DFT results

Calculations on the (100) surface of Ni4Zn3Ge (I4/mmm) (7.7 Å film) with HISS yield a calculated energy gap of 0.0 eV.
With HSE06, we obtain for SrYO2I (I4mm) a calculated energy gap of 4.2 eV.
With LDA, we obtain for InAg2MgBa(100) surface (#119) (9.0 Å film) a calculated energy gap of 0.0 eV.
With HSE06, we obtain for Ru2MnAs (#225) a calculated energy gap of 0.0 eV.
Calculations on Ir3Ru (#194) with HSE06 yield a calculated energy gap of 0.0 eV.
Calculations on RhSb3Se8 (R-3m) with r2SCAN+D3(BJ) yield a calculated energy gap of 0.0 eV.
Calculations on the (100) surface of NbWMo2 (Immm) (6.3 Å film) with HISS yield a calculated energy gap of 0.0 eV.
Calculations on ZrScMg (#129) with TASK yield a calculated energy gap of 0.0 eV.
With r2SCAN+rVV10, we obtain for FeZrScGe2 (#12) a calculated energy gap of 0.0 eV.
Calculations on In2GeTe(110) surface (#122) (9.0 Å film) with HSE06 yield a calculated energy gap of 1.3 eV.
Calculations on SnCuAg2(100) surface (#59) (9.2 Å film) with r2SCAN+D3(BJ) yield a calculated energy gap of 0.0 eV.
With HSE06, we obtain for KZn4P3 (R-3m) a calculated energy gap of 1.2 eV.
Calculations on Ga2TaTi3C2(11-20) surface (#156) (7.6 Å film) with r²SCAN yield a calculated energy gap of 0.0 eV.
With vdW-DF3-opt1, we obtain for the (11-20) surface of VZrCN (R-3m) (7.7 Å film) a calculated energy gap of 0.0 eV.
With r2SCAN+rVV10, we obtain for Pt2NbS3Te3 (#8) a calculated energy gap of 0.0 eV.
With HSE06, we obtain for AlAu5Ca (#119) a calculated energy gap of 0.0 eV.
With SCAN+rVV10, we obtain for a (001) film of Pb2O3 (about 9 Å thick) a calculated energy gap of 0.9 eV.
With LDA, we obtain for Mg2Hg2PbGe3As8 (C2) a calculated energy gap of 0.0 eV.
Calculations on phenacite-type WLi2O4 with HSE06 yield a calculated energy gap of 6.8 eV. In experiments on it, the optical gap is 3.5 eV (indirect allowed Tauc fit, UV-Vis Kubelka-Munk Tauc plot).
Calculations on MnCoS3(010) surface (#11) (11.4 Å film) with LDA (remark: doubtful) yield a calculated energy gap of 0.0 eV.
Calculations on Y2O2Cl5 (#65) with PBEsol yield a calculated energy gap of 0.0 eV.
With HSE06, we obtain for the (11-20) surface of Ba4SiGe (R-3m) (8.3 Å film) a calculated energy gap of 0.0 eV.
With r²SCAN, we obtain for NiEuSi2(001) surface (#63) (6.0 Å film) (remark: not the ground state) a calculated energy gap of 0.0 eV.
Calculations on In3Sn (Pm-3m) with r2SCAN+SOC yield a calculated energy gap of 0.0 eV. Experimentally, In3Sn (I4/mmm) has a band gap of 0 eV (a metal, no gap).